First-principles data

When α-PbCsI3 in Pm-3m is calculated with r²SCAN + spin-orbit coupling, the valence-band spin splitting is 0.00 meV, the valence-band spin-splitting coefficient α is 0.00 eV Å, the conduction-band spin-orbit splitting Δ_SO is 1.63 eV, the conduction-band spin splitting Δ_c is 0.00 meV and the spin-splitting strength α in the conduction band is 0.00 eV Å. When PtSe2O5 in C2/c is calculated with r²SCAN + spin-orbit coupling, the valence-band spin splitting is 0.00 meV, the valence-band spin-splitting coefficient α is 0.00 eV Å, the conduction-band spin splitting Δ_c is 0.00 meV and the spin-splitting strength α in the conduction band is 0.00 eV Å. We ran r²SCAN + spin-orbit coupling on GaInMg3O6 in R3m and found that its valence-band spin splitting is 0.00 meV and its conduction-band spin splitting Δ_c is 0.00 meV. We ran r²SCAN + spin-orbit coupling on C16H15NOS in P1 and found that its valence-band spin splitting is 0.00 meV and its conduction-band spin splitting Δ_c is 0.00 meV. When Ba3P2 in P-3m1 is calculated with r²SCAN + spin-orbit coupling, the valence-band spin splitting is 0.00 meV, the valence-band spin-splitting coefficient α is 0.00 eV Å, the conduction-band spin splitting Δ_c is 0.00 meV and the spin-splitting strength α in the conduction band is 0.00 eV Å. When Nb2OF8 in P2/c is calculated with r²SCAN + spin-orbit coupling, the valence-band spin splitting is 0.00 meV, the valence-band spin-splitting coefficient α is 0.00 eV Å, the conduction-band spin splitting Δ_c is 0.00 meV and the spin-splitting strength α in the conduction band is 0.00 eV Å. We ran r²SCAN + spin-orbit coupling on Cs2HgF4 in I4/mmm and found that its valence-band spin splitting is 0.00 meV, its valence-band spin-splitting coefficient α is 0.00 eV Å, its conduction-band spin splitting Δ_c is 0.00 meV and its spin-splitting strength α in the conduction band is 0.00 eV Å. When LaBa2LiTe4 in P2/m is calculated with r²SCAN + spin-orbit coupling, the valence-band spin splitting is 0.00 meV, the valence-band spin-splitting coefficient α is 0.00 eV Å, the conduction-band spin splitting Δ_c is 0.00 meV and the spin-splitting strength α in the conduction band is 0.00 eV Å. We ran r²SCAN + spin-orbit coupling on monoclinic GeP in C2/m and found that its valence-band spin splitting is 0.00 meV, its valence-band spin-splitting coefficient α is 0.00 eV Å, its conduction-band spin splitting Δ_c is 0.00 meV and its spin-splitting strength α in the conduction band is 0.00 eV Å. We ran r²SCAN + spin-orbit coupling on 2H delafossite AlAuO2 and found that its valence-band spin splitting is 0.00 meV, its valence-band spin-splitting coefficient α is 0.00 eV Å, its conduction-band spin splitting Δ_c is 0.00 meV and its spin-splitting strength α in the conduction band is 0.00 eV Å. We ran r²SCAN + spin-orbit coupling on SrCaAsI in R3m and found that its valence-band spin splitting is 0.00 meV and its conduction-band spin splitting Δ_c is 0.00 meV. We ran r²SCAN + spin-orbit coupling on BaCaZnP2 in Cmc21 and found that its valence-band spin splitting is 16 meV, its valence-band spin-splitting coefficient α is 0.49 eV Å and its conduction-band spin splitting Δ_c is 0.00 meV. We ran r²SCAN + spin-orbit coupling on pekovite (SrSi2B2O8) and found that its valence-band spin splitting is 0.00 meV, its valence-band spin-splitting coefficient α is 0.00 eV Å, its conduction-band spin splitting Δ_c is 0.00 meV and its spin-splitting strength α in the conduction band is 0.00 eV Å. We ran r²SCAN + spin-orbit coupling on C10H18O6Zn in P21/c and found that its valence-band spin splitting is 0.00 meV, its valence-band spin-splitting coefficient α is 0.00 eV Å, its conduction-band spin splitting Δ_c is 0.00 meV and its spin-splitting strength α in the conduction band is 0.00 eV Å. We ran r²SCAN + spin-orbit coupling on BiNaTe2 in R-3m and found that its valence-band spin splitting is 0.00 meV, its valence-band spin-splitting coefficient α is 0.00 eV Å, its conduction-band spin splitting Δ_c is 0.00 meV and its spin-splitting strength α in the conduction band is 0.00 eV Å. We ran r²SCAN + spin-orbit coupling on Pb6BAs5O20 in P-4 and found that its valence-band spin splitting is 4 meV and its conduction-band spin splitting Δ_c is 6 meV.